DFT results

CdCo₂O₄ spinel, temperature: 300, mass of: Cd, mass: 65.4
functional: Boltzmann equation in r2SCAN, with Cd's mass set to 65.4
average lattice thermal conductivity at 300 K (BTE, r2SCAN) with the atomic mass of one element changed: 25.57 W/m-K
r2SCAN Boltzmann-transport lattice thermal conductivity κ_l along the best-conducting direction at 300 K after mass substitution on one element: 25.57 W/m-K
smallest principal component of the lattice thermal conductivity tensor at 300 K from the Boltzmann transport equation with r²SCAN and a modified mass for one element: 25.57 W/m-K
lattice thermal conductivity anisotropy κ_max/κ_min at 300 K with one element's mass changed (BTE, r2SCAN): 1.00
isotopically pure average lattice thermal conductivity at 300 K (r2SCAN, BTE, one element's mass changed): 25.93 W/m-K
mean fractional linewidth ⟨Γ/ω⟩ at T = 300 K from the phonon BTE (r2SCAN, one element assigned a different mass): 0.51 %

CuGaSiSe4 (I-4), temperature: 300, mass of: Ga, mass: 206.0
functional: Boltzmann equation in r2SCAN, with Ga's mass set to 206
average lattice thermal conductivity at 300 K (BTE, r2SCAN) with the atomic mass of one element changed: 6.12 W/m-K
r2SCAN Boltzmann-transport lattice thermal conductivity κ_l along the best-conducting direction at 300 K after mass substitution on one element: 7.23 W/m-K
smallest principal component of the lattice thermal conductivity tensor at 300 K from the Boltzmann transport equation with r²SCAN and a modified mass for one element: 5.56 W/m-K
lattice thermal conductivity anisotropy κ_max/κ_min at 300 K with one element's mass changed (BTE, r2SCAN): 1.30
isotopically pure average lattice thermal conductivity at 300 K (r2SCAN, BTE, one element's mass changed): 6.23 W/m-K
mean fractional linewidth ⟨Γ/ω⟩ at T = 300 K from the phonon BTE (r2SCAN, one element assigned a different mass): 1.74 %

Ga₂CS (I4̄2d), temperature: 300, mass of: Ga, mass: 27.0
functional: Boltzmann equation in r2SCAN, with Ga's mass set to 27
average lattice thermal conductivity at 300 K (BTE, r2SCAN) with the atomic mass of one element changed: 44.65 W/m-K
r2SCAN Boltzmann-transport lattice thermal conductivity κ_l along the best-conducting direction at 300 K after mass substitution on one element: 50.92 W/m-K
smallest principal component of the lattice thermal conductivity tensor at 300 K from the Boltzmann transport equation with r²SCAN and a modified mass for one element: 41.52 W/m-K
lattice thermal conductivity anisotropy κ_max/κ_min at 300 K with one element's mass changed (BTE, r2SCAN): 1.23
isotopically pure average lattice thermal conductivity at 300 K (r2SCAN, BTE, one element's mass changed): 46.36 W/m-K
mean fractional linewidth ⟨Γ/ω⟩ at T = 300 K from the phonon BTE (r2SCAN, one element assigned a different mass): 0.40 %

Mg₃TeO₆ (R3̄), temperature: 300, mass of: Mg, mass: 164.9
functional: Boltzmann equation in r2SCAN, with Mg's mass set to 164.9
average lattice thermal conductivity at 300 K (BTE, r2SCAN) with the atomic mass of one element changed: 6.55 W/m-K
r2SCAN Boltzmann-transport lattice thermal conductivity κ_l along the best-conducting direction at 300 K after mass substitution on one element: 6.80 W/m-K
smallest principal component of the lattice thermal conductivity tensor at 300 K from the Boltzmann transport equation with r²SCAN and a modified mass for one element: 6.07 W/m-K
lattice thermal conductivity anisotropy κ_max/κ_min at 300 K with one element's mass changed (BTE, r2SCAN): 1.12
isotopically pure average lattice thermal conductivity at 300 K (r2SCAN, BTE, one element's mass changed): 6.69 W/m-K
mean fractional linewidth ⟨Γ/ω⟩ at T = 300 K from the phonon BTE (r2SCAN, one element assigned a different mass): 2.20 %

ZnGaAsS (R3m), temperature: 300, mass of: S, mass: 74.9
functional: Boltzmann equation in r2SCAN, with S's mass set to 74.9
average lattice thermal conductivity at 300 K (BTE, r2SCAN) with the atomic mass of one element changed: 16.68 W/m-K
r2SCAN Boltzmann-transport lattice thermal conductivity κ_l along the best-conducting direction at 300 K after mass substitution on one element: 16.91 W/m-K
smallest principal component of the lattice thermal conductivity tensor at 300 K from the Boltzmann transport equation with r²SCAN and a modified mass for one element: 16.22 W/m-K
lattice thermal conductivity anisotropy κ_max/κ_min at 300 K with one element's mass changed (BTE, r2SCAN): 1.04
isotopically pure average lattice thermal conductivity at 300 K (r2SCAN, BTE, one element's mass changed): 17.11 W/m-K
mean fractional linewidth ⟨Γ/ω⟩ at T = 300 K from the phonon BTE (r2SCAN, one element assigned a different mass): 0.91 %

Ra₅Nb₄O₁₅ (P3̄m1), temperature: 300, mass of: Ra, mass: 137.3
functional: Boltzmann equation in r2SCAN, with Ra's mass set to 137.3
average lattice thermal conductivity at 300 K (BTE, r2SCAN) with the atomic mass of one element changed: 1.48 W/m-K
r2SCAN Boltzmann-transport lattice thermal conductivity κ_l along the best-conducting direction at 300 K after mass substitution on one element: 1.62 W/m-K
smallest principal component of the lattice thermal conductivity tensor at 300 K from the Boltzmann transport equation with r²SCAN and a modified mass for one element: 1.19 W/m-K
lattice thermal conductivity anisotropy κ_max/κ_min at 300 K with one element's mass changed (BTE, r2SCAN): 1.37
isotopically pure average lattice thermal conductivity at 300 K (r2SCAN, BTE, one element's mass changed): 1.48 W/m-K
mean fractional linewidth ⟨Γ/ω⟩ at T = 300 K from the phonon BTE (r2SCAN, one element assigned a different mass): 6.00 %

Cu₂BeSiTe₄ (I4̄2m), temperature: 300, mass of: Be, mass: 112.4
functional: Boltzmann equation in r2SCAN+rVV10, with Be's mass set to 112.4
average lattice thermal conductivity at 300 K (BTE, r2SCAN) with the atomic mass of one element changed: 10.02 W/m-K
r2SCAN Boltzmann-transport lattice thermal conductivity κ_l along the best-conducting direction at 300 K after mass substitution on one element: 10.50 W/m-K
smallest principal component of the lattice thermal conductivity tensor at 300 K from the Boltzmann transport equation with r²SCAN and a modified mass for one element: 9.06 W/m-K
lattice thermal conductivity anisotropy κ_max/κ_min at 300 K with one element's mass changed (BTE, r2SCAN): 1.16
isotopically pure average lattice thermal conductivity at 300 K (r2SCAN, BTE, one element's mass changed): 10.25 W/m-K
mean fractional linewidth ⟨Γ/ω⟩ at T = 300 K from the phonon BTE (r2SCAN, one element assigned a different mass): 0.92 %

CdZnSn₂As₄ (I4̄), temperature: 300, mass of: Cd, mass: 64.4
functional: Boltzmann equation in r2SCAN+rVV10, with Cd's mass set to 64.4
average lattice thermal conductivity at 300 K (BTE, r2SCAN) with the atomic mass of one element changed: 12.67 W/m-K
r2SCAN Boltzmann-transport lattice thermal conductivity κ_l along the best-conducting direction at 300 K after mass substitution on one element: 12.94 W/m-K
smallest principal component of the lattice thermal conductivity tensor at 300 K from the Boltzmann transport equation with r²SCAN and a modified mass for one element: 12.53 W/m-K
lattice thermal conductivity anisotropy κ_max/κ_min at 300 K with one element's mass changed (BTE, r2SCAN): 1.03
isotopically pure average lattice thermal conductivity at 300 K (r2SCAN, BTE, one element's mass changed): 12.88 W/m-K
mean fractional linewidth ⟨Γ/ω⟩ at T = 300 K from the phonon BTE (r2SCAN, one element assigned a different mass): 1.34 %

Aurivillius-phase CaBi₂Ta₂O₉ (Cmc2₁), temperature: 300, mass of: Ca, mass: 87.6
functional: Boltzmann equation in r2SCAN, with Ca's mass set to 87.6
average lattice thermal conductivity at 300 K (BTE, r2SCAN) with the atomic mass of one element changed: 1.50 W/m-K
r2SCAN Boltzmann-transport lattice thermal conductivity κ_l along the best-conducting direction at 300 K after mass substitution on one element: 1.88 W/m-K
smallest principal component of the lattice thermal conductivity tensor at 300 K from the Boltzmann transport equation with r²SCAN and a modified mass for one element: 0.82 W/m-K
lattice thermal conductivity anisotropy κ_max/κ_min at 300 K with one element's mass changed (BTE, r2SCAN): 2.30
isotopically pure average lattice thermal conductivity at 300 K (r2SCAN, BTE, one element's mass changed): 1.50 W/m-K
mean fractional linewidth ⟨Γ/ω⟩ at T = 300 K from the phonon BTE (r2SCAN, one element assigned a different mass): 4.50 %

CdInSbTe (R3m), temperature: 300, mass of: Cd, mass: 300.0
functional: Boltzmann equation in r2SCAN+rVV10, with Cd's mass set to 300
average lattice thermal conductivity at 300 K (BTE, r2SCAN) with the atomic mass of one element changed: 4.19 W/m-K
r2SCAN Boltzmann-transport lattice thermal conductivity κ_l along the best-conducting direction at 300 K after mass substitution on one element: 4.61 W/m-K
smallest principal component of the lattice thermal conductivity tensor at 300 K from the Boltzmann transport equation with r²SCAN and a modified mass for one element: 3.36 W/m-K
lattice thermal conductivity anisotropy κ_max/κ_min at 300 K with one element's mass changed (BTE, r2SCAN): 1.37
isotopically pure average lattice thermal conductivity at 300 K (r2SCAN, BTE, one element's mass changed): 4.26 W/m-K
mean fractional linewidth ⟨Γ/ω⟩ at T = 300 K from the phonon BTE (r2SCAN, one element assigned a different mass): 1.50 %

CdIn₂SnAs₄ (I4̄2m), temperature: 300, mass of: Sn, mass: 72.6
functional: Boltzmann equation in r2SCAN+rVV10, with Sn's mass set to 72.6
remark: without scattering by electrons
average lattice thermal conductivity at 300 K (BTE, r2SCAN) with the atomic mass of one element changed: 10.93 W/m-K
r2SCAN Boltzmann-transport lattice thermal conductivity κ_l along the best-conducting direction at 300 K after mass substitution on one element: 11.10 W/m-K
smallest principal component of the lattice thermal conductivity tensor at 300 K from the Boltzmann transport equation with r²SCAN and a modified mass for one element: 10.58 W/m-K
lattice thermal conductivity anisotropy κ_max/κ_min at 300 K with one element's mass changed (BTE, r2SCAN): 1.05
isotopically pure average lattice thermal conductivity at 300 K (r2SCAN, BTE, one element's mass changed): 11.00 W/m-K
a-axis lattice thermal conductivity κ_lat at 300 K with mass substitution on one element (r2SCAN, phonon BTE): 11.10 W/m-K

GeSeS (P2₁/c), temperature: 300, mass of: Se, mass: 127.6
functional: Boltzmann equation in r2SCAN+D4, with Se's mass set to 127.6
average lattice thermal conductivity at 300 K (BTE, r2SCAN) with the atomic mass of one element changed: 2.17 W/m-K
r2SCAN Boltzmann-transport lattice thermal conductivity κ_l along the best-conducting direction at 300 K after mass substitution on one element: 3.63 W/m-K
smallest principal component of the lattice thermal conductivity tensor at 300 K from the Boltzmann transport equation with r²SCAN and a modified mass for one element: 0.85 W/m-K
lattice thermal conductivity anisotropy κ_max/κ_min at 300 K with one element's mass changed (BTE, r2SCAN): 4.29
isotopically pure average lattice thermal conductivity at 300 K (r2SCAN, BTE, one element's mass changed): 2.26 W/m-K
mean fractional linewidth ⟨Γ/ω⟩ at T = 300 K from the phonon BTE (r2SCAN, one element assigned a different mass): 0.90 %

Y4AuTe3 (R-3m), temperature: 300, mass of: Au, mass: 127.6
functional: Boltzmann equation in r2SCAN+rVV10, with Au's mass set to 127.6
remark: without scattering by electrons; metallic, and in good metals electrons carry most of the heat; the lattice part leaves out scattering by electrons, so may be too high
average lattice thermal conductivity at 300 K (BTE, r2SCAN) with the atomic mass of one element changed: 5.76 W/m-K
r2SCAN Boltzmann-transport lattice thermal conductivity κ_l along the best-conducting direction at 300 K after mass substitution on one element: 6.31 W/m-K
smallest principal component of the lattice thermal conductivity tensor at 300 K from the Boltzmann transport equation with r²SCAN and a modified mass for one element: 5.49 W/m-K
lattice thermal conductivity anisotropy κ_max/κ_min at 300 K with one element's mass changed (BTE, r2SCAN): 1.15
isotopically pure average lattice thermal conductivity at 300 K (r2SCAN, BTE, one element's mass changed): 5.80 W/m-K
a-axis lattice thermal conductivity κ_lat at 300 K with mass substitution on one element (r2SCAN, phonon BTE): 5.49 W/m-K

ErBiO3 (Pnma), temperature: 300, mass of: Er, mass: 88.9
functional: Boltzmann equation in r2SCAN, with Er's mass set to 88.9
average lattice thermal conductivity at 300 K (BTE, r2SCAN) with the atomic mass of one element changed: 4.57 W/m-K
r2SCAN Boltzmann-transport lattice thermal conductivity κ_l along the best-conducting direction at 300 K after mass substitution on one element: 4.94 W/m-K
smallest principal component of the lattice thermal conductivity tensor at 300 K from the Boltzmann transport equation with r²SCAN and a modified mass for one element: 4.29 W/m-K
lattice thermal conductivity anisotropy κ_max/κ_min at 300 K with one element's mass changed (BTE, r2SCAN): 1.15
isotopically pure average lattice thermal conductivity at 300 K (r2SCAN, BTE, one element's mass changed): 4.59 W/m-K
mean fractional linewidth ⟨Γ/ω⟩ at T = 300 K from the phonon BTE (r2SCAN, one element assigned a different mass): 2.42 %

γ-GeTe, temperature: 300, mass of: Ge, mass: 118.7
functional: Boltzmann equation in r2SCAN+rVV10, with Ge's mass set to 118.7
average lattice thermal conductivity at 300 K (BTE, r2SCAN) with the atomic mass of one element changed: 2.71 W/m-K
r2SCAN Boltzmann-transport lattice thermal conductivity κ_l along the best-conducting direction at 300 K after mass substitution on one element: 5.16 W/m-K
smallest principal component of the lattice thermal conductivity tensor at 300 K from the Boltzmann transport equation with r²SCAN and a modified mass for one element: 0.79 W/m-K
lattice thermal conductivity anisotropy κ_max/κ_min at 300 K with one element's mass changed (BTE, r2SCAN): 6.50
isotopically pure average lattice thermal conductivity at 300 K (r2SCAN, BTE, one element's mass changed): 2.83 W/m-K
mean fractional linewidth ⟨Γ/ω⟩ at T = 300 K from the phonon BTE (r2SCAN, one element assigned a different mass): 1.10 %

Hf₆ON (R3̄), temperature: 300, mass of: O, mass: 100.0
functional: Boltzmann equation in r2SCAN, with O's mass set to 100
remark: without scattering by electrons; metallic, and in good metals electrons carry most of the heat; the lattice part leaves out scattering by electrons, so may be too high
average lattice thermal conductivity at 300 K (BTE, r2SCAN) with the atomic mass of one element changed: 11.25 W/m-K
r2SCAN Boltzmann-transport lattice thermal conductivity κ_l along the best-conducting direction at 300 K after mass substitution on one element: 12.75 W/m-K
smallest principal component of the lattice thermal conductivity tensor at 300 K from the Boltzmann transport equation with r²SCAN and a modified mass for one element: 10.49 W/m-K
lattice thermal conductivity anisotropy κ_max/κ_min at 300 K with one element's mass changed (BTE, r2SCAN): 1.22
isotopically pure average lattice thermal conductivity at 300 K (r2SCAN, BTE, one element's mass changed): 11.52 W/m-K
a-axis lattice thermal conductivity κ_lat at 300 K with mass substitution on one element (r2SCAN, phonon BTE): 10.49 W/m-K

chalcopyrite BeGeAs₂, temperature: 300, mass of: Ge, mass: 118.7
functional: Boltzmann equation in r2SCAN, with Ge's mass set to 118.7
average lattice thermal conductivity at 300 K (BTE, r2SCAN) with the atomic mass of one element changed: 36.63 W/m-K
r2SCAN Boltzmann-transport lattice thermal conductivity κ_l along the best-conducting direction at 300 K after mass substitution on one element: 37.20 W/m-K
smallest principal component of the lattice thermal conductivity tensor at 300 K from the Boltzmann transport equation with r²SCAN and a modified mass for one element: 35.51 W/m-K
lattice thermal conductivity anisotropy κ_max/κ_min at 300 K with one element's mass changed (BTE, r2SCAN): 1.05
isotopically pure average lattice thermal conductivity at 300 K (r2SCAN, BTE, one element's mass changed): 41.62 W/m-K
mean fractional linewidth ⟨Γ/ω⟩ at T = 300 K from the phonon BTE (r2SCAN, one element assigned a different mass): 0.21 %

chalcopyrite LiGaTe₂, temperature: 300, mass of: Li, mass: 107.9
functional: Boltzmann equation in r2SCAN+rVV10, with Li's mass set to 107.9
average lattice thermal conductivity at 300 K (BTE, r2SCAN) with the atomic mass of one element changed: 2.67 W/m-K
r2SCAN Boltzmann-transport lattice thermal conductivity κ_l along the best-conducting direction at 300 K after mass substitution on one element: 3.03 W/m-K
smallest principal component of the lattice thermal conductivity tensor at 300 K from the Boltzmann transport equation with r²SCAN and a modified mass for one element: 2.49 W/m-K
lattice thermal conductivity anisotropy κ_max/κ_min at 300 K with one element's mass changed (BTE, r2SCAN): 1.21
isotopically pure average lattice thermal conductivity at 300 K (r2SCAN, BTE, one element's mass changed): 2.73 W/m-K
mean fractional linewidth ⟨Γ/ω⟩ at T = 300 K from the phonon BTE (r2SCAN, one element assigned a different mass): 1.54 %

InGaTe3 (Cc), temperature: 300, mass of: In, mass: 69.7
functional: Boltzmann equation in r2SCAN, with In's mass set to 69.7
average lattice thermal conductivity at 300 K (BTE, r2SCAN) with the atomic mass of one element changed: 2.00 W/m-K
r2SCAN Boltzmann-transport lattice thermal conductivity κ_l along the best-conducting direction at 300 K after mass substitution on one element: 2.38 W/m-K
smallest principal component of the lattice thermal conductivity tensor at 300 K from the Boltzmann transport equation with r²SCAN and a modified mass for one element: 1.60 W/m-K
lattice thermal conductivity anisotropy κ_max/κ_min at 300 K with one element's mass changed (BTE, r2SCAN): 1.49
isotopically pure average lattice thermal conductivity at 300 K (r2SCAN, BTE, one element's mass changed): 2.02 W/m-K
mean fractional linewidth ⟨Γ/ω⟩ at T = 300 K from the phonon BTE (r2SCAN, one element assigned a different mass): 1.53 %

thortveitite (Sc₂Si₂O₇), temperature: 300, mass of: Sc, mass: 114.8
functional: Boltzmann equation in r2SCAN, with Sc's mass set to 114.8
average lattice thermal conductivity at 300 K (BTE, r2SCAN) with the atomic mass of one element changed: 8.62 W/m-K
r2SCAN Boltzmann-transport lattice thermal conductivity κ_l along the best-conducting direction at 300 K after mass substitution on one element: 9.24 W/m-K
smallest principal component of the lattice thermal conductivity tensor at 300 K from the Boltzmann transport equation with r²SCAN and a modified mass for one element: 7.50 W/m-K
lattice thermal conductivity anisotropy κ_max/κ_min at 300 K with one element's mass changed (BTE, r2SCAN): 1.23
isotopically pure average lattice thermal conductivity at 300 K (r2SCAN, BTE, one element's mass changed): 8.63 W/m-K
mean fractional linewidth ⟨Γ/ω⟩ at T = 300 K from the phonon BTE (r2SCAN, one element assigned a different mass): 1.72 %

SrZn₂P₂ (P3̄m1), temperature: 300, mass of: Zn, mass: 24.3
functional: Boltzmann equation in r2SCAN+rVV10, with Zn's mass set to 24.3
average lattice thermal conductivity at 300 K (BTE, r2SCAN) with the atomic mass of one element changed: 8.58 W/m-K
r2SCAN Boltzmann-transport lattice thermal conductivity κ_l along the best-conducting direction at 300 K after mass substitution on one element: 9.48 W/m-K
smallest principal component of the lattice thermal conductivity tensor at 300 K from the Boltzmann transport equation with r²SCAN and a modified mass for one element: 6.76 W/m-K
lattice thermal conductivity anisotropy κ_max/κ_min at 300 K with one element's mass changed (BTE, r2SCAN): 1.40
isotopically pure average lattice thermal conductivity at 300 K (r2SCAN, BTE, one element's mass changed): 8.67 W/m-K
mean fractional linewidth ⟨Γ/ω⟩ at T = 300 K from the phonon BTE (r2SCAN, one element assigned a different mass): 1.47 %

Mg₂SnGeN₄ (Pc), temperature: 300, mass of: Mg, mass: 72.6
functional: Boltzmann equation in r2SCAN, with Mg's mass set to 72.6
average lattice thermal conductivity at 300 K (BTE, r2SCAN) with the atomic mass of one element changed: 45.94 W/m-K
r2SCAN Boltzmann-transport lattice thermal conductivity κ_l along the best-conducting direction at 300 K after mass substitution on one element: 49.49 W/m-K
smallest principal component of the lattice thermal conductivity tensor at 300 K from the Boltzmann transport equation with r²SCAN and a modified mass for one element: 44.12 W/m-K
lattice thermal conductivity anisotropy κ_max/κ_min at 300 K with one element's mass changed (BTE, r2SCAN): 1.12
isotopically pure average lattice thermal conductivity at 300 K (r2SCAN, BTE, one element's mass changed): 50.99 W/m-K
mean fractional linewidth ⟨Γ/ω⟩ at T = 300 K from the phonon BTE (r2SCAN, one element assigned a different mass): 0.51 %

Si₂Se (Cmcm), temperature: 300, mass of: Se, mass: 28.0
functional: Boltzmann equation in r2SCAN+rVV10, with Se's mass set to 28
remark: without scattering by electrons
average lattice thermal conductivity at 300 K (BTE, r2SCAN) with the atomic mass of one element changed: 29.79 W/m-K
r2SCAN Boltzmann-transport lattice thermal conductivity κ_l along the best-conducting direction at 300 K after mass substitution on one element: 46.88 W/m-K
smallest principal component of the lattice thermal conductivity tensor at 300 K from the Boltzmann transport equation with r²SCAN and a modified mass for one element: 2.91 W/m-K
lattice thermal conductivity anisotropy κ_max/κ_min at 300 K with one element's mass changed (BTE, r2SCAN): 16.09
isotopically pure average lattice thermal conductivity at 300 K (r2SCAN, BTE, one element's mass changed): 31.66 W/m-K
a-axis lattice thermal conductivity κ_lat at 300 K with mass substitution on one element (r2SCAN, phonon BTE): 39.58 W/m-K

Cd₂ZnTe₃ (Cc), temperature: 300, mass of: Cd, mass: 24.3
functional: Boltzmann equation in r2SCAN+rVV10, with Cd's mass set to 24.3
average lattice thermal conductivity at 300 K (BTE, r2SCAN) with the atomic mass of one element changed: 7.20 W/m-K
r2SCAN Boltzmann-transport lattice thermal conductivity κ_l along the best-conducting direction at 300 K after mass substitution on one element: 7.46 W/m-K
smallest principal component of the lattice thermal conductivity tensor at 300 K from the Boltzmann transport equation with r²SCAN and a modified mass for one element: 7.06 W/m-K
lattice thermal conductivity anisotropy κ_max/κ_min at 300 K with one element's mass changed (BTE, r2SCAN): 1.06
isotopically pure average lattice thermal conductivity at 300 K (r2SCAN, BTE, one element's mass changed): 7.33 W/m-K
mean fractional linewidth ⟨Γ/ω⟩ at T = 300 K from the phonon BTE (r2SCAN, one element assigned a different mass): 1.40 %

LiPN2 (I-42d), temperature: 300, mass of: Li, mass: 63.5
functional: Boltzmann equation in r2SCAN, with Li's mass set to 63.5
average lattice thermal conductivity at 300 K (BTE, r2SCAN) with the atomic mass of one element changed: 15.81 W/m-K
r2SCAN Boltzmann-transport lattice thermal conductivity κ_l along the best-conducting direction at 300 K after mass substitution on one element: 15.95 W/m-K
smallest principal component of the lattice thermal conductivity tensor at 300 K from the Boltzmann transport equation with r²SCAN and a modified mass for one element: 15.51 W/m-K
lattice thermal conductivity anisotropy κ_max/κ_min at 300 K with one element's mass changed (BTE, r2SCAN): 1.03
isotopically pure average lattice thermal conductivity at 300 K (r2SCAN, BTE, one element's mass changed): 16.54 W/m-K
mean fractional linewidth ⟨Γ/ω⟩ at T = 300 K from the phonon BTE (r2SCAN, one element assigned a different mass): 1.18 %

orthorhombic GeS (Pnma), temperature: 300, mass of: S, mass: 79.0
functional: Boltzmann equation in r2SCAN+D4, with S's mass set to 79
average lattice thermal conductivity at 300 K (BTE, r2SCAN) with the atomic mass of one element changed: 5.21 W/m-K
r2SCAN Boltzmann-transport lattice thermal conductivity κ_l along the best-conducting direction at 300 K after mass substitution on one element: 10.12 W/m-K
smallest principal component of the lattice thermal conductivity tensor at 300 K from the Boltzmann transport equation with r²SCAN and a modified mass for one element: 1.51 W/m-K
lattice thermal conductivity anisotropy κ_max/κ_min at 300 K with one element's mass changed (BTE, r2SCAN): 6.70
isotopically pure average lattice thermal conductivity at 300 K (r2SCAN, BTE, one element's mass changed): 5.35 W/m-K
mean fractional linewidth ⟨Γ/ω⟩ at T = 300 K from the phonon BTE (r2SCAN, one element assigned a different mass): 1.10 %

TlPt2Se3 (P-3m1), temperature: 300, mass of: Tl, mass: 300.0
functional: Boltzmann equation in r2SCAN, with Tl's mass set to 300
average lattice thermal conductivity at 300 K (BTE, r2SCAN) with the atomic mass of one element changed: 2.30 W/m-K
r2SCAN Boltzmann-transport lattice thermal conductivity κ_l along the best-conducting direction at 300 K after mass substitution on one element: 3.27 W/m-K
smallest principal component of the lattice thermal conductivity tensor at 300 K from the Boltzmann transport equation with r²SCAN and a modified mass for one element: 0.37 W/m-K
lattice thermal conductivity anisotropy κ_max/κ_min at 300 K with one element's mass changed (BTE, r2SCAN): 8.94
isotopically pure average lattice thermal conductivity at 300 K (r2SCAN, BTE, one element's mass changed): 2.40 W/m-K
mean fractional linewidth ⟨Γ/ω⟩ at T = 300 K from the phonon BTE (r2SCAN, one element assigned a different mass): 1.58 %

KYBeF₆ (P2₁/m), temperature: 300, mass of: K, mass: 9.8
functional: Boltzmann equation in r2SCAN, with K's mass set to 9.8
average lattice thermal conductivity at 300 K (BTE, r2SCAN) with the atomic mass of one element changed: 1.38 W/m-K
r2SCAN Boltzmann-transport lattice thermal conductivity κ_l along the best-conducting direction at 300 K after mass substitution on one element: 1.73 W/m-K
smallest principal component of the lattice thermal conductivity tensor at 300 K from the Boltzmann transport equation with r²SCAN and a modified mass for one element: 1.07 W/m-K
lattice thermal conductivity anisotropy κ_max/κ_min at 300 K with one element's mass changed (BTE, r2SCAN): 1.62
isotopically pure average lattice thermal conductivity at 300 K (r2SCAN, BTE, one element's mass changed): 1.38 W/m-K
mean fractional linewidth ⟨Γ/ω⟩ at T = 300 K from the phonon BTE (r2SCAN, one element assigned a different mass): 7.19 %

Ga₂GeS (I4̄2d), temperature: 300, mass of: S, mass: 79.0
functional: Boltzmann equation in r2SCAN+rVV10, with S's mass set to 79
average lattice thermal conductivity at 300 K (BTE, r2SCAN) with the atomic mass of one element changed: 10.50 W/m-K
r2SCAN Boltzmann-transport lattice thermal conductivity κ_l along the best-conducting direction at 300 K after mass substitution on one element: 10.68 W/m-K
smallest principal component of the lattice thermal conductivity tensor at 300 K from the Boltzmann transport equation with r²SCAN and a modified mass for one element: 10.14 W/m-K
lattice thermal conductivity anisotropy κ_max/κ_min at 300 K with one element's mass changed (BTE, r2SCAN): 1.05
isotopically pure average lattice thermal conductivity at 300 K (r2SCAN, BTE, one element's mass changed): 10.69 W/m-K
mean fractional linewidth ⟨Γ/ω⟩ at T = 300 K from the phonon BTE (r2SCAN, one element assigned a different mass): 1.26 %

ordered MgTe₀.₂₅Se₀.₇₅ (Pmn2₁), temperature: 300, mass of: Mg, mass: 112.4
functional: Boltzmann equation in r2SCAN+rVV10, with Mg's mass set to 112.4
average lattice thermal conductivity at 300 K (BTE, r2SCAN) with the atomic mass of one element changed: 6.59 W/m-K
r2SCAN Boltzmann-transport lattice thermal conductivity κ_l along the best-conducting direction at 300 K after mass substitution on one element: 6.94 W/m-K
smallest principal component of the lattice thermal conductivity tensor at 300 K from the Boltzmann transport equation with r²SCAN and a modified mass for one element: 6.38 W/m-K
lattice thermal conductivity anisotropy κ_max/κ_min at 300 K with one element's mass changed (BTE, r2SCAN): 1.09
isotopically pure average lattice thermal conductivity at 300 K (r2SCAN, BTE, one element's mass changed): 6.85 W/m-K
mean fractional linewidth ⟨Γ/ω⟩ at T = 300 K from the phonon BTE (r2SCAN, one element assigned a different mass): 1.29 %

spinel CdIn₂O₄, temperature: 300, mass of: Cd, mass: 65.4
functional: Boltzmann equation in r2SCAN, with Cd's mass set to 65.4
average lattice thermal conductivity at 300 K (BTE, r2SCAN) with the atomic mass of one element changed: 18.39 W/m-K
r2SCAN Boltzmann-transport lattice thermal conductivity κ_l along the best-conducting direction at 300 K after mass substitution on one element: 18.39 W/m-K
smallest principal component of the lattice thermal conductivity tensor at 300 K from the Boltzmann transport equation with r²SCAN and a modified mass for one element: 18.39 W/m-K
lattice thermal conductivity anisotropy κ_max/κ_min at 300 K with one element's mass changed (BTE, r2SCAN): 1.00
isotopically pure average lattice thermal conductivity at 300 K (r2SCAN, BTE, one element's mass changed): 18.48 W/m-K
mean fractional linewidth ⟨Γ/ω⟩ at T = 300 K from the phonon BTE (r2SCAN, one element assigned a different mass): 1.33 %

MgZn₂Te₃ (Cc), temperature: 300, mass of: Mg, mass: 65.4
functional: Boltzmann equation in r2SCAN+rVV10, with Mg's mass set to 65.4
average lattice thermal conductivity at 300 K (BTE, r2SCAN) with the atomic mass of one element changed: 10.52 W/m-K
r2SCAN Boltzmann-transport lattice thermal conductivity κ_l along the best-conducting direction at 300 K after mass substitution on one element: 11.23 W/m-K
smallest principal component of the lattice thermal conductivity tensor at 300 K from the Boltzmann transport equation with r²SCAN and a modified mass for one element: 10.10 W/m-K
lattice thermal conductivity anisotropy κ_max/κ_min at 300 K with one element's mass changed (BTE, r2SCAN): 1.11
isotopically pure average lattice thermal conductivity at 300 K (r2SCAN, BTE, one element's mass changed): 10.79 W/m-K
mean fractional linewidth ⟨Γ/ω⟩ at T = 300 K from the phonon BTE (r2SCAN, one element assigned a different mass): 1.09 %